Simulation summary

Crystal, Space group, Case, Functional, Remark, Result
one additional B atom incorporated in an amorphous TaN matrix, -, "in one cell, at the most stable site, with nearby atoms Ta 2.18, Ta 2.21, Ta 2.21, Ta 2.25, Ta 2.30, Ta 2.37 Å away, without zero-point energy", RPBE on rescaled r2SCAN geometries, "not checked against measurements; a most stable site has a host atom moved to another place, and a lower one may have been missed; a learned potential made the glass", "solution energy at the most stable site (per atom, from α-rhombohedral B) -0.68 eV"
BCl3 on the fully Si–OH terminated Si(111) surface, -, "coverage 0.87 per nm², intact", r2SCAN+rVV10, an idealized termination; a bond of the surface opens; some Bader basins are ill defined, net Bader charge on the adsorbate 0.07 e
otherwise hydrogen-terminated Si(110) surface, -, "reaction Br* + H* → HBr(g) (recombinative desorption) at two top atoms that face each other across a trough (Si-Br and Ge-H), 1.25 nm² cell", HSE06-D3(BJ)//r2SCAN+rVV10, not checked against measurements, reaction energy (to the separated products) 2.98 eV
Al4AsSb3, "P-43m, #215", "N_i center, an ordered alloy, with the pure elements as reservoirs", rev-vdW-DF2 with HSE06 band edges, a lower state may be missing; not checked against measurements, formation energy with Fermi level in mid gap 1.18 eV; most stable charge with Fermi level in mid gap 0.00 e
gas-phase reaction HfF4 + PH3 → Hf(PH2)F3 + HF, -, -, transition-state theory with Eckart tunneling on ωB97M-V//ωB97X-D3(BJ), this method missed its lab check on rates, "log10 of the reaction probability per collision (100 °C, high-pressure limit) -23.4; log10 of the reaction probability per collision (200 °C, high-pressure limit) -19.2; log10 of the reaction probability per collision (300 °C, high-pressure limit) -16.5; log10 of the reaction probability per collision (400 °C, high-pressure limit) -14.5"
the Al-terminated θ-CuAl2(110) / 7 atomic planes of Ti-terminated rock-salt TiN(111) / Al-terminated θ-CuAl2(110) junction, -, "listed from the bottom up, matched at 7:19:7 surface cells, strained by up to 1.8%, each crystal's close-packed rows turned from the last one's by 10° then 10°", LAK + Landauer transport, the same calculation in r2SCAN missed its lab check on sharp joins of pure metals; an idealized interface; a lead's crystal is distorted beside the interface; may not be converged, specific resistance 4.43 fΩ m²; Landauer conductance per area 0.1801 ×10¹⁵ S/m²
a-Al2O3 (7.2 OH/nm²), -, "C atom (bonded to 3 H and C; one of 9 alike) of intact adsorbed Ta(NtBu)(NEt2)3, coverage 0.45 per nm²", r2SCAN ΔSCF on r2SCAN+rVV10 geometries, "not checked against measurements; one small patch, and a learned potential made the glass; the surface is metastable, as it has a lower form; at best metastable, as a reacted form is lower", "core-level C 1s binding-energy shift (relative to C bonded to 3 H and C in gaseous Ta(NtBu)(NEt2)3, a mean over 9 such atoms) -0.46 eV; initial-state part of the C 1s shift (relative to C bonded to 3 H and C in gaseous Ta(NtBu)(NEt2)3, a mean over 9 such atoms) 0.02 eV; final-state (screening) part of the C 1s shift (relative to C bonded to 3 H and C in gaseous Ta(NtBu)(NEt2)3, a mean over 9 such atoms) -0.48 eV"
reaction Rh(EtCp)(chd)* → Rh(cyclo[C(CHCH3)CHCHCHCH])(chd)* + H* on Rh(211), -, "chd: 1,3-cyclohexadiene", harmonic transition-state theory on rev-vdW-DF2, "this method missed its lab check on barriers; an adsorbate's ring lies on the surface, and has nearly left its metal", "log10 of the forward rate constant in s⁻¹ (200 °C) 6.6; log10 of the forward rate constant in s⁻¹ (300 °C) 7.8; log10 of the forward rate constant in s⁻¹ (400 °C) 8.6; log10 of the backward rate constant in s⁻¹ (300 °C, per site at unit coverages) -4.5"